DFT results

Task: estimate the r2SCAN+U+rVV10 result for WFeO4Cl (space group P4/nmm).
Answer: calculated direct gap Eg^dir 2.73 eV

Task: estimate the HSE06 result for SiSeBr2 (space group Pna21).
Answer: calculated direct gap Eg^dir 4.72 eV

Task: estimate the r²SCAN result for Cu2SrBaS3 (space group R3m).
Answer: calculated direct gap Eg^dir 1.55 eV

Task: estimate the HSE06 result for MoV2O8 (space group P21/m).
Answer: calculated direct gap Eg^dir 2.99 eV

Task: estimate the HSE06 result for Y3Gd2CaNaO5Br2Cl4 (space group Cm).
Answer: calculated direct gap Eg^dir 1.40 eV

Q: What does r2SCAN+U give for SnFe2CdO6 (space group Pbcm)?
A: The calculated direct gap Eg^dir is 1.77 eV.

Task: estimate the HSE06 result for Zn2PN3 (space group Cc).
Answer: calculated direct gap Eg^dir 4.25 eV

Q: What does r2SCAN+rVV10 give for PtBiS3 (space group C2/m)?
A: The calculated direct gap Eg^dir is 0.82 eV.

Q: What does HSE06+D3 give for FeZnBi2Te5 (space group P-3m1)?
A: The calculated direct gap Eg^dir is 1.03 eV and the density ρ is 7.50 g/cm3.

Q: What does r2SCAN+U+rVV10 give for Cu5Ca2O7 (space group P2/m)?
A: The calculated direct gap Eg^dir is 1.66 eV.

Task: estimate the HSE06 result for CaBiO(PO4) (space group P21/c).
Answer: calculated direct gap Eg^dir 4.30 eV

Q: What does HSE06 give for RbLiGa2Te4 (space group P31)?
A: The calculated direct gap Eg^dir is 2.21 eV, the calculated band gap including spin-orbit coupling is 1.93 eV, the density ρ is 4.56 g/cm3 and the decomposition energy ΔEd (compound minus competing phases) is 45 meV/atom.

Task: estimate the HSE06+D3 result for BaCuO2 (space group C2).
Answer: calculated direct gap Eg^dir 2.53 eV, density ρ 5.52 g/cm3 and decomposition energy ΔEd (compound minus competing phases) 300 meV/atom

Q: What does HSE06 give for NbCaO3F (space group Pna21)?
A: The calculated direct gap Eg^dir is 5.68 eV and the density ρ is 4.27 g/cm3.

Q: What does r2SCANh give for MgAgLiSiS4 (space group Pc)?
A: The calculated direct gap Eg^dir is 3.99 eV, the calculated band gap including spin-orbit coupling is 3.99 eV, the density ρ is 2.91 g/cm3 and the decomposition energy ΔEd (compound minus competing phases) is 1 meV/atom.

Task: estimate the HSE06 result for Fe3ScO6 (space group C2/c).
Answer: calculated direct gap Eg^dir 3.50 eV, density ρ 4.55 g/cm3 and decomposition energy ΔEd (compound minus competing phases) 50 meV/atom